Calculated properties

- Zr5CSb3 [P63/mcm], (0001) surface: r²SCAN work function 3.26 eV
- HfTa2(10-12) surface [P63/mmc, #194]: r²SCAN work function 3.70 eV